DFT results

Formula & Case & Method & Remark & Si-H bond length in the transition state (breaking bond) [Å] & q_Bader(ads) at the TS [e] & ZPE difference between transition state and initial state [eV] \\
\hline
SiH3N(CH3)2* → SiH2N(CH3)2* + H* step on Si-terminated NiSi2(111) at a PF3 precoverage of 1.7 nm⁻² & 1.15 nm² surface supercell & rev-vdW-DF2 & the barrier may be too high, as the path starts above the reactants' lowest state; the saddle has no imaginary mode on a rigid slab & 1.60 & -0.34 & -0.06 \\